zirconium molybdenum oxide Zr₉Mo₄O₃ (P6₃/mmc) / r2SCAN / total magnetic moment per atom 0.0 μB per atom
huntite-type CeSc₃(BO₃)₄ / r2SCAN (remark: the magnetic order is undecided) / total magnetic moment per atom 0.1 μB per atom
Zn-Al compound ZnAl₄ (R3̄m) / r2SCAN / total magnetic moment per atom 0.0 μB per atom
terbium palladium antimonide Tb₂PdSb₄ (P4̄m2) / r2SCAN (remark: 4f moments left out) / total magnetic moment per atom 0.0 μB per atom